Within r2SCAN + a Boltzmann size-effect model, orthorhombic CoSi₂Y (space group Cmcm, No. 63) (single-crystalline, (111) top surface, in-plane current with I ⟂ [101̄], specularity parameter p = 0 at all surfaces) (remark: not checked against measurements; its bulk resistivity comes from a calculation that missed its lab check) is found to have an electrical resistivity as a 5 nm thin film at 295 K of 115 micro-ohm cm, an electrical resistivity as a 10 nm thin film at 295 K of 92.9 micro-ohm cm and an electrical resistivity as a 20 nm thin film at 295 K of 82.1 micro-ohm cm.